## ScTeS in P-1, (011) surface
r2SCAN meta-GGA results
IP: 5.60 eV

## rhombohedral K4Sn2Sb2BrCl in R3m, No. 160, (11-20) facet
r2SCAN+rVV10 results
IP: 3.69 eV

## monoclinic Cs2RbKHf2Mo2N8 in P2_1, No. 4, (101) facet
r2SCAN meta-GGA results
IP: 3.23 eV

## TlSe-type InGaSe2 in I4/mcm, No. 140, (110) facet
r2SCAN+rVV10 results
IP: 4.67 eV